[r²SCAN+D3(BJ)] Ga2SeS (space group R3m), (0001)-plane biaxial strain: +2%: calculated band gap = 1.31 eV
[HSE06] 4H-zinc(II) sulfide (space group P6_3mc), strained +2.25% in shear between [1-100] and [11-20]: calculated band gap = 3.37 eV [expt.: unstrained ZnS (4H, P63mc): band gap = 3.85 eV]
[r²SCANh] Ba2AuO2Br (space group R-3m): calculated band gap = 3.32 eV
[DD-RSH-CAM] BeAt2 (space group C2/c): calculated band gap = 4.95 eV
[HSE06+D3] ZrS2Br2 (space group C2/m), under biaxial strain of +2% in the (001) plane, other dimensions fixed: calculated band gap = 2.37 eV
[r²SCAN+D3(BJ)-ATM] SrAgAsO4 (space group Cmcm), lattice parameters set to CaAgAsO4 values: calculated band gap = 1.92 eV
[HSE06] GaAl3Sb3As (space group R3m): calculated band gap = 0.86 eV
[DD-r²SCANH+SOC] LuCuO2 (space group P63/mmc): calculated band gap = 4.50 eV
[r²SCAN+rVV10+SOC] SbS2 (space group C2/m): calculated band gap = 0.91 eV
[MS-PBEl] YRhCoP2 (space group I-4m2), lattice parameters set to CaRhCoP2 values: calculated band gap = 0.00 eV
[mBEEF] FrKCl2 (space group R-3m): calculated band gap = 5.38 eV
[SCAN+rVV10] GeCl3 (space group R-3): calculated band gap = 3.85 eV